{"compound": "GaAs", "system": "complex of Si at the Ga position and Cu at the Ga position, charge -1, atom: Cu with 4 As at 2.35 to 2.37 Å, part of the defect", "method": "HSE06 ΔSCF on r²SCAN geometries", "remark": "such values missed their lab check, which had only other elements; one k-point can split like atoms by about 0.3 eV", "Cu 2p core-level shift with respect to Cu_Ga in the -2 charge state [eV]": 0.30}